Calculated properties

* α-cristobalite SiO₂(101) surface with 4.9 single silanol groups/nm², reaction O-Sn(OMe)3* + H2O → O-Sn(OH)(OMe)2* + MeOH (co-reactant's ligand exchange; following O-H* + Sn(OMe)4 → O-Sn(OMe)3* + MeOH; the grafted Sn is bonded to one O and one OH of the surface), 1.63 nm² cell: transition-state theory on RPBE//r2SCAN+rVV10 (remark: r2SCAN+rVV10 missed its lab check on barriers) log10 of the rate constant (s⁻¹) for reaction from the adsorbed state at 100 °C 8.3, log10 of the rate constant (s⁻¹) for reaction from the adsorbed state at 200 °C 9.4, log10 of the rate constant (s⁻¹) for reaction from the adsorbed state at 300 °C 10.0, log10 of the rate constant (s⁻¹) for reaction from the adsorbed state at 400 °C 10.5
* clean Si(001)-(2×1) under −3.0% biaxial strain, reaction Bi (adatom) + Si (top layer) → Bi (top layer) + Si (adatom) (an adatom's exchange into the top layer), 2.22 nm² cell: transition-state theory on RPBE//r2SCAN+rVV10 (remark: not checked against measurements) lg(k/s⁻¹) at 400 °C 3.4, lg(k/s⁻¹) at 600 °C 5.6, lg(k/s⁻¹) at 800 °C 7.0, lg(k/s⁻¹) at 1000 °C 8.0
* bare (0001) face of hexagonal-phase La₂O₃, etch step *OH + *OH → *O + H2O(g) (H2O forming from OH and a neighbouring OH; once the site has reacted with 2 HCl), 1.20 nm² cell: transition-state theory on rev-vdW-DF2//r2SCAN+rVV10 (remark: not checked against measurements; other bonds change too; the initial surface may have a lower form; the products lie above the transition state) common logarithm of the barrier-crossing rate coefficient in s⁻¹ at 25 °C -1.4, common logarithm of the barrier-crossing rate coefficient in s⁻¹ at 250 °C 4.7, common logarithm of the barrier-crossing rate coefficient in s⁻¹ at 600 °C 7.8
* otherwise clean Si(001)-2×1, with its top layer of Ge, reaction CH2CH(CH3)2* → H* + CH2C(CH3)2(g) (β-hydride elimination; the group's β H atom goes to a surface Ge atom that is two bonds from its site) at the two atoms of one dimer (Ge-CH2CH(CH3)2 and Ge-H), 2.36 nm² cell: transition-state theory on RPBE//r2SCAN+rVV10 (remark: not checked against measurements; a state with two lone dangling bonds may have a lower, spin-polarized form) log₁₀[k(400 °C)/s⁻¹] for the barrier-crossing step 4.1, log₁₀[k(600 °C)/s⁻¹] for the barrier-crossing step 6.3, log₁₀[k(800 °C)/s⁻¹] for the barrier-crossing step 7.6, log₁₀[k(1000 °C)/s⁻¹] for the barrier-crossing step 8.6
* OH-covered bixbyite In₂O₃(111), bridging OH site density 3.4 per nm², reaction O-H* + GaMe3 → O-GaMe2* + CH4 (first ligand exchange), 1.78 nm² cell: transition-state theory on rev-vdW-DF2//r2SCAN+rVV10 (remark: r2SCAN+rVV10 missed its lab check on barriers; a higher saddle may lie on the way) log10 of the rate constant in s⁻¹ from the adsorbed state at 100 °C 4.3, log10 of the rate constant in s⁻¹ from the adsorbed state at 200 °C 6.1, log10 of the rate constant in s⁻¹ from the adsorbed state at 300 °C 7.3, log10 of the rate constant in s⁻¹ from the adsorbed state at 400 °C 8.1
* GaN(10-10), with one NH2 on each top Ga and one H on each top N, reaction N-Ga(NMe2)2* + NH3 → N-Ga(NH2)(NMe2)* + HNMe2 (co-reactant's ligand exchange; following N-H* + Ga(NMe2)3 → N-Ga(NMe2)2* + HNMe2; the grafted Ga is bonded to one NH and one NH2 of the surface), 0.99 nm² cell: transition-state theory on HSE06-D3(BJ)//r2SCAN+rVV10 (remark: r2SCAN+rVV10 missed its lab check on barriers; a higher saddle may lie on the way; the products lie above the transition state) log10 of the rate constant (s⁻¹) for reaction from the adsorbed state at 300 °C 6.0, log10 of the rate constant (s⁻¹) for reaction from the adsorbed state at 400 °C 6.9
* otherwise H-saturated Ge(001)(2×1), reaction Ga(CH3)2* + H* → GaCH3* + CH4(g) (elimination from an adsorbed fragment; the group's CH3 leaves with the other site's H) at the two atoms of one dimer (Ge-Ga(CH3)2 and Ge-H), 2.56 nm² cell: transition-state theory on rev-vdW-DF2//r2SCAN+rVV10 (remark: not checked against measurements) lg(k/s⁻¹) at 300 °C -1.4, lg(k/s⁻¹) at 400 °C 0.7, lg(k/s⁻¹) at 500 °C 2.2
* AlN (10-10) facet with one Al–NH₂ bond per top Al and one N–H bond per top N, reaction N-AlH2(NEtMe2)* + NH3 → N-AlH(NH2)(NEtMe2)* + H2 (co-reactant's ligand exchange; following N-H* + AlH3(NEtMe2) → N-AlH2(NEtMe2)* + H2; the grafted Al is bonded to one N and two NH2 of the surface), 0.93 nm² cell: transition-state theory on HSE06-D3(BJ)//r2SCAN+rVV10 (remark: r2SCAN+rVV10 missed its lab check on barriers; a ligand had already left the adsorbed group, unlike in the equation; the reference surface relaxed to a lower form; the starting fragment isn't quite the equation's) log10 of the rate constant (s⁻¹) for reaction from the adsorbed state at 300 °C 6.7, log10 of the rate constant (s⁻¹) for reaction from the adsorbed state at 400 °C 7.4
* β-Si₃N₄(0001) with a mixed termination of 6.0 NH₂ nm⁻² and 6.0 NH nm⁻², etch step (*N)2(*NH)Si(CF3) + HCl(g) → (*N)2(*NH)SiCl + CHF3(g) (HCl replacing CF3), 1.50 nm² cell: transition-state theory on rev-vdW-DF2//r2SCAN+rVV10 (remark: r2SCAN+rVV10 missed its lab check on barriers; a higher saddle may lie on the way; a proton is already shared or passed in the adsorbed state) log10 of the rate constant in s⁻¹ for reaction from the adsorbed state at 25 °C -31.4, log10 of the rate constant in s⁻¹ for reaction from the adsorbed state at 250 °C -11.9, log10 of the rate constant in s⁻¹ for reaction from the adsorbed state at 600 °C -1.5
* RuAl(110) with 1.0 Cl per nm² on its terrace, etch step *Ru + *Cl → RuCl(g) (the Ru is an adatom, and takes Cl from the terrace), 1.00 nm² cell: transition-state theory on RPBE//r2SCAN+rVV10 (remark: not checked against measurements; its electronic state is in doubt; r2SCAN+rVV10's magnetism here may be an artefact; the products lie above the transition state) log10[k(25 °C)/s⁻¹] for crossing the barrier 8.2, log10[k(250 °C)/s⁻¹] for crossing the barrier 10.3, log10[k(600 °C)/s⁻¹] for crossing the barrier 11.4
* bare RuO2(110), etch step *OH + *OH → *O + H2O(g) (H2O forming from OH and a neighbouring OH; once the site has reacted with 2 HBr), 1.18 nm² cell: transition-state theory on RPBE//r2SCAN+rVV10 (remark: not checked against measurements; its electronic state is in doubt; r2SCAN+rVV10's magnetism here may be an artefact; the initial surface may have a lower form; the products lie above the transition state) log10[k(25 °C)/s⁻¹] for crossing the barrier -15.9, log10[k(250 °C)/s⁻¹] for crossing the barrier -3.1, log10[k(600 °C)/s⁻¹] for crossing the barrier 3.7
* 2×1 reconstruction of the clean Ge(001) surface, reaction Pb (adatom) + Ge (top layer) → Pb (top layer) + Ge (adatom) (an adatom's exchange into the top layer), 2.56 nm² cell: transition-state theory on HSE06-D3(BJ)//r2SCAN+rVV10 (remark: not checked against measurements) lg(k/s⁻¹) at 300 °C 2.4, lg(k/s⁻¹) at 400 °C 3.9, lg(k/s⁻¹) at 500 °C 5.0
* bare m-HfO₂(-111) surface, ligand transfer O* + TaF5 → O-TaF4* + F*, which hands F to a top Hf atom (originally bonded to 6 O), 1.31 nm² cell: transition-state theory on ωB97M-V//r2SCAN+rVV10 (remark: not checked against measurements; a higher saddle may lie on the way) log10 of the rate constant (s⁻¹) from the adsorbed state at 150 °C 4.0, log10 of the rate constant (s⁻¹) from the adsorbed state at 250 °C 5.5, log10 of the rate constant (s⁻¹) from the adsorbed state at 350 °C 6.5
* otherwise H-passivated Si(110) surface, reaction Si3H8(g) → Si2H5* + SiH3* (dissociative adsorption) at two top atoms that face each other across a trough (bare Si and bare Si), 1.25 nm² cell: transition-state theory on r2SCAN+rVV10 (remark: this method missed its lab check on barriers) log10 of the rate constant in s⁻¹ from the adsorbed state at 400 °C 9.8, log10 of the rate constant in s⁻¹ from the adsorbed state at 600 °C 10.5, log10 of the rate constant in s⁻¹ from the adsorbed state at 800 °C 11.0, log10 of the rate constant in s⁻¹ from the adsorbed state at 1000 °C 11.3
* otherwise unpassivated GaP(110) surface, reaction AsHC(CH3)3* → AsH* + H* + CH2C(CH3)2(g) (β-hydride elimination; the group's β H atom goes to a surface P atom that is bonded to its site) at two bonded surface atoms (Ga-AsHC(CH3)3 and P-H), 1.25 nm² cell: transition-state theory on rev-vdW-DF2//r2SCAN+rVV10 (remark: not checked against measurements; a lower path may exist) lg(k/s⁻¹) at 400 °C -1.9, lg(k/s⁻¹) at 550 °C 1.2, lg(k/s⁻¹) at 700 °C 3.3
* hydroxylated wurtzite ZnO(0001) with 5.6 bridging OH/nm², reaction O-InMe(dmp)* + H2O → O-In(OH)(dmp)* + CH4 (co-reactant's ligand exchange; following O-H* + InMe2(dmp) → O-InMe(dmp)* + CH4; the grafted In is bonded to one O and one OH of the surface; dmp = 3-dimethylaminopropyl), 1.08 nm² cell: transition-state theory on HSE06-D3(BJ)//r2SCAN+rVV10 (remark: r2SCAN+rVV10 missed its lab check on barriers; a higher saddle may lie on the way; other bonds change too; the polar slab has an unscreened field; the reference surface relaxed to a lower form) log10 of the rate constant in s⁻¹ from the adsorbed state at 400 °C 2.3